Compound  Symmetry  Case  Functional  Remark  Result
amorphous In-Ga-Zn-O (In:Ga:Zn = 2:1:2)  -  O atom (bonded to 2 In and 2 Zn; 3.20 Å from the defect) at an O vacancy (charge +2; the missing O was bonded to 2 Ga and 1 Zn; nearest metals Zn at 2.1 Å, Ga at 2.3 Å, Ga at 2.8 Å, Zn at 3.1 Å and In at 3.1 Å)  r2SCAN  such values missed their lab check; a learned potential made the glass  ¹⁷O QCC (C_Q) -3.14 MHz; asymmetry ηQ of the quadrupole coupling tensor 0.28
TiN  -  He hopping between interstitial positions, path: the lowest for long-range travel  r2SCAN  not checked against measurements  lowest principal value of the migration dipole tensor, P_saddle − ⟨P_ground⟩ with the ground state averaged over its orientations (positive when it dilates the lattice) -8.3 eV; intermediate principal value of the saddle-point elastic dipole tensor relative to the orientation-averaged ground state (positive = expansive) 6.1 eV; maximum eigenvalue of the elastic dipole difference P_saddle − ⟨Pgs⟩, with ⟨ ⟩ the average over orientations (positive = expansive) 14.3 eV
Si  -  interstitial Sc atom (Sc_i), charge +2, spin 1/2, about C3v symmetry, nucleus: Si with 4 Si at 2.36 Å, 4.53 Å from the atom with the most spin, mean of 3 alike  PBEsol on HSE06 geometries  the isotropic part lacks core polarization  isotropic ²⁹Si hyperfine parameter A_iso -24.7 MHz; ²⁹Si anisotropic HFCC A_aniso (A∥ = A_iso + 2A_aniso) -0.34 MHz
amorphous In-Ga-Zn-O (In:Ga:Zn = 1:1:2)  -  O atom (bonded to 3 In; 3.26 Å from the defect) at an O vacancy (charge 0; the missing O was bonded to 3 In and 1 Zn; nearest metals In at 1.8 Å, Zn at 1.8 Å, In at 2.2 Å, In at 2.9 Å and Zn at 3.7 Å)  LAK on r²SCAN geometries  such values missed their lab check; a learned potential made the glass  ¹⁷O QCC (C_Q) 1.95 MHz
amorphous In-Ga-O with In:Ga = 1:2  -  O atom (bonded to 2 In and 2 Ga; 3.50 Å from the defect) at interstitial H (charge -1; as H on metal; nearest metals Ga at 1.5 Å, In at 3.0 Å, In at 3.0 Å, Ga at 3.1 Å and Ga at 3.2 Å)  r2SCAN  not checked against measurements; a learned potential made the glass; usually not the lowest form at this charge; without the cell's charged background, about 0.2 eV higher per unit of positive charge; with the core hole its sign may differ  O 1s binding energy shift in the initial-state approximation, relative to the O mean in the pristine film -0.41 eV; initial-state ΔBE(O 1s) vs. the same atom without the defect -0.01 eV
gas-phase ion-pair formation e⁻ + Mo(MeCp)(CO)(NO) → Mo(CO)(NO)⁺ + MeCp⁻ + e⁻  -  -  PBE0-D3(BJ)//ωB97X-D3(BJ)  not checked against measurements; the double hybrid and the other functionals disagree  0 K thermochemical limit for the reaction 10.00 eV
the Si adatom on Si/Zr-terminated CrB-type ZrSi(001)  -  ideal cut  RPBE + transition-state theory with r²SCAN vibrations  the same calculation in r2SCAN missed its lab check on pure metals' adatoms; this ideal face wouldn't be stable in equilibrium  log10 D of the defect itself, not weighted by its concentration, in cm²/s at 300 °C along [100] -10.9
surface reaction N2H4* → NH2NH* + H* over Rh(111) in the presence of 1.9 adsorbed acac groups per nm²  -  1.57 nm² cell, acac: acetylacetonate  RPBE//rev-vdW-DF2  not checked against measurements  surface reaction energy ΔE, each adsorbate in its own cell 0.10 eV
gas-phase reaction Al(CH3O)Cl2 → AlHCl2 + HCHO  -  -  rev-vdW-DF2//PBE0-D3(BJ)  the same calculation in ωB97M-V missed its lab check on main-group barriers; the saddle lies below the separated products  ΔH‡(298 K), single step 166.5 kJ/mol
polar orthorhombic (Pca21) ZrO2 with Lu on 6.25% of the cation sites and compensating vacancies on 1.56% of the O sites  -  (001) film at 0% biaxial strain, one quasi-random Zr30Lu2O63 cell  r²SCAN+rVV10  -  Bader charge of Lu (average) 2.21 e; Bader charge of Zr (average) 2.69 e; Bader charge of O (average) -1.35 e
clean Si(001)-(2×1)  -  reaction AsH2C(CH3)3(g) → AsHC(CH3)3* + H* (dissociative adsorption) at neighbouring atoms of two dimers in one row (bare Ge and bare Ge), 2.36 nm² simulation cell  HSE06-D3(BJ)//r²SCAN+rVV10  r2SCAN+rVV10 missed its lab check on barriers; the path was followed in a higher electronic state  activation barrier relative to the adsorbed state 0.72 eV; apparent activation energy (TS relative to the separated reactants) -0.84 eV; reverse activation energy 1.12 eV
β2(2×4) GaAs (001) slab with an otherwise bare surface  -  reaction H* + H* → H2(g) (recombinative desorption) at a threefold atom at the trench's edge and the dimer atom that it bears (Ga-H and As-H), 2.55 nm² simulation cell  RPBE//r²SCAN+rVV10  r2SCAN+rVV10 missed its lab check on barriers; a higher saddle may lie on the way  forward reaction barrier, Ea,fwd 1.45 eV; ΔE‡_rev (adsorbed products) 1.49 eV
gas-phase reaction WOCl4(OH2) → WOCl4 + H2O  -  -  ωB97M-V//PBE0-D3(BJ)  this method missed its lab check  bond-breaking enthalpy at 298 K 60.6 kJ/mol; reaction Gibbs free energy at 298 K and 1 bar 23 kJ/mol; reaction Gibbs free energy at 500 K and 1 bar -3 kJ/mol; reaction Gibbs free energy at 700 K and 1 bar -28 kJ/mol
adsorbate-free Ir(111)  -  C atom (bonded to 3 H and Pt; C-Pt 2.03 Å; one of 2 alike) of intact adsorbed Pt(MeCp)Me3, areal coverage of 0.98 per square nanometer  PBEsol ΔSCF on r²SCAN+rVV10 geometries  not checked against measurements; a charge-transfer final state, so the main line may lie higher  ΔEB(C 1s) relative to C bound to 3 H and Pt in Pt(MeCp)Me3 vapor, vacuum-referenced by adding the adsorbate-free surface's work function 0.59 eV
PH3 adsorbed on bare GaN(10-10)  -  coverage 1.01 per nm², intact  rev-vdW-DF2//r²SCAN+rVV10  not checked against measurements  adsorption energy E_ads (negative = exothermic) -0.92 eV
bare Cu(111)  -  reaction RuO4 → RuO3* + O* at a full inhibitor layer of diethyl sulfide (bound by Et2S → C4H9S* + ½ H2; 2.7 per nm²), less one molecule per cell,, 1.48 nm² cell, gas at 10 Pa  transition-state theory on rev-vdW-DF2//r²SCAN+rVV10  not checked against measurements; its electronic state is in doubt; with estimated vibrations  Arrhenius Ea of the reaction from the adsorbed state at 250 °C 0.86 eV; log10(k/s⁻¹) from the adsorbed state at 250 °C 4.9; base-10 logarithm of the reverse rate coefficient in s⁻¹ at 250 °C 9.8; log10 of the one-way (forward) rate per site in s⁻¹ at 250 °C, with no reverse reaction 4.2
•Si≡O_3 centre near the Si(001)/SiO2 interface (model 2)  -  2.6 Å into the amorphous SiO2 from interface 1, total charge 0, reaction: Si• + NH3 → Si-NH2 + H  HSE06  one path at one site in one model; the released atom ends up bonded, not free; an end point may not be fully relaxed; a higher saddle may be missing; more than one step, with one saddle converged; not checked against measurements  transition-state energy, ETS, with the bare neutral dangling bond and NH3 in the gas phase as the energy zero 0.99 eV
gaseous SnEt2Cl⁻  -  singlet, anion of: chlorodiethyltin  ωB97X-D3(BJ)  -  net atomic charge of tin in the Hirshfeld scheme 0.03 e; Hirshfeld charge of each ethyl fragment -0.32 e; net atomic charge of chlorine in the Hirshfeld scheme -0.41 e
single Bi adatom on a free-standing pristine 1T-TiS2 monolayer  -  transition-state structure for through-plane migration across the sheet  r²SCAN+rVV10  -  out-of-plane distance from the center plane of the sheet 1.19 angstrom; net Bader charge of Bi 0.69 e; distance of closest approach between Bi and S atoms 2.55 angstrom; distance of closest approach between Bi and Ti atoms 2.68 angstrom; energy penalty for distorting the sheet 5.17 eV
In2O3 (amorphous)  -  In atom (bonded to 6 O; 3.29 Å from the defect) at interstitial H (charge -1; as a hydroxyl; nearest metals In at 2.6 Å, In at 2.7 Å, In at 3.0 Å, In at 3.2 Å and In at 3.2 Å)  r2SCAN  such values missed their lab check, which had only other elements; a learned potential made the glass; it may ionize in a larger cell; metals trap two of the electrons, and in HSE06 such forms are almost never as stable as charge +1; includes a lasting rearrangement of the glass  ¹¹⁵In quadrupolar coupling constant C_Q 262 MHz; asymmetry ηQ of the quadrupole coupling tensor 0.86
thermal ALD of IrAl on Al/Ir-terminated IrAl(110) using Ir(CH2CHCH2)3, Al(CH3)3 and H2 in sequence  -  doses: 10 Pa for 2 s then 100 Pa for 10 s then 100 Pa for 10 s, with 5 s purges  a mean-field microkinetic model on rev-vdW-DF2 (worse than guessing on published processes)  this model missed its lab check; the model has no sink for the precursor's carbon, so any that stays limits growth; growth, off the film's composition, with solid C favoured; the co-reactant alone keeps depositing its own metal  net Al gain per ALD cycle at a substrate temperature of 300 °C 3.3 atoms/nm²; net Ir gain per ALD cycle at a substrate temperature of 300 °C 1.2 atoms/nm²
amorphous InGaZnO4 of low density (4.75 g/cm³)  -  Ga atom (neighbours O at 1.81, 1.82 and 1.91 Å; nearest metal In at 3.10 Å; 1.69 Å from the defect) with the most spin in its sphere at an O vacancy (charge +1; the missing O was bonded to 2 In and 1 Ga; nearest metals Ga at 1.7 Å, In at 2.0 Å, In at 2.3 Å, Ga at 3.3 Å and Zn at 3.8 Å)  LAK on r²SCAN geometries  not checked against measurements; a learned potential made the glass; the isotropic part lacks core polarization; this form is never the stable one in HSE06  a_iso for ⁶⁹Ga 914 MHz; ⁶⁹Ga hyperfine tensor principal component with the smallest absolute value 867 MHz; intermediate-magnitude principal value of the ⁶⁹Ga hyperfine tensor 871 MHz; ⁶⁹Ga hyperfine principal value (largest in magnitude) 1004 MHz
bare NiAl(110)  -  0.92 nm² cell  RPBE//r²SCAN+rVV10  -  work function 4.62 eV
bare CoSi2(111), ending in a Si-Co-Si trilayer  -  surface Co atom (bonded to 7 Si, and to Cl of the adsorbate; 0.5 Å below the adsorbate-free surface's top heavy atom) beside reacted HfCl4 (split into Cl3Hf (on Co and Si) and Cl (on Co and Si)), coverage 0.91 per nm²  r²SCAN on r²SCAN+rVV10 geometries  other products may be lower  ground-state QTAIM charge of Co -0.77 e; Bader charge on Co in the core-hole state, including the charge of the hole -0.52 e
the reaction Ti(CH3)Cl* → Ti(CH3)* + Cl* on Si-terminated C54-TiSi2(111)  -  -  rev-vdW-DF2  this method missed its lab check  forward activation barrier from the adsorbed reactant 0.76 eV
the gas-phase protolysis Ir(CH2CHCH2)(CO)3 + HCl → IrCl(CO)3 + CH3CHCH2  -  -  transition-state theory with Eckart tunneling on CCSD(T)//ωB97X-D3(BJ)  the same calculation in ωB97M-V missed its lab check on rates; part of the path wasn't followed, so the barrier may be higher; its basis overbinds saddles with such heavy atoms, so the barrier is probably too low  log₁₀[k∞(100 °C)/(cm³ molec⁻¹ s⁻¹)] -21.6; log₁₀[k∞(200 °C)/(cm³ molec⁻¹ s⁻¹)] -19.8; log₁₀[k∞(300 °C)/(cm³ molec⁻¹ s⁻¹)] -18.6; log₁₀[k∞(400 °C)/(cm³ molec⁻¹ s⁻¹)] -17.8
H-for-O substitution in the TiN(001)/a-SiO2/TiN(001) stack (excess O: 1.7 nm⁻²)  -  interface 1, 2.0 Å from the electrode's outermost plane, site bonded to 2 Si and 1 Ti, 8.6×10¹³ /cm²  LAK  one site in one model; not checked against measurements  formation energy at the Fermi energy of the electrode, using H2 and O2 molecules as chemical potential references 5.06 eV
gas-phase abstraction Ir(acac)(CO)2 + H → Ir(CH3C(O)CHC(CH2)O)(CO)2 + H2  -  acac: acetylacetonate  PW6B95-D3(BJ)//ωB97X-D3(BJ)  the same calculation in ωB97M-V missed its lab check on transition metals' reaction enthalpies  enthalpy of reaction at 298 K -44.4 kJ/mol
HfO2  Pca21  Ca on Hf's site  DD-RSH-CAM  -  dNN(Ca–O) at q = 0 2.12 angstrom; displacement of Ca from the lattice site in charge state 0 0.24 angstrom; dNN(Ca–O) at q = -2 2.18 angstrom; displacement of Ca from the lattice site in charge state -2 0.06 angstrom
4H-SiC  P63mc  P on C's site next to interstitial C, 4H polytype, charge -1, C1 symmetry, local vibrational mode: the 2nd highest of 2  PBEsol at r²SCAN's lattice  -  harmonic wavenumber ν̃ 995 cm⁻¹
SiGe (F-43m) with B replacing 3.12% of the Ge atoms (7.3×10²⁰ cm⁻³)  -  chemically ordered alloy, periodic neutral impurities, r2SCAN lattice of the undoped host, spin-orbit coupling neglected  r2SCAN  not checked against measurements  E_VBM − EF 0.289 eV; conduction band minimum relative to the Fermi level 1.046 eV
Ta segregated to the coincidence interface between Mo(110) and TiN(001)  -  area per solute 0.84 nm², supercell with 12:10 surface cells, rotation angle 26.2°, in-plane strains in TiN of -1.9% and -4.1%  RPBE  not checked against measurements; an idealized interface, with no sites tried inside the TiN  segregation energy at the most stable site, relative to a substitutional site in bulk Mo (negative = favorable segregation) -0.05 eV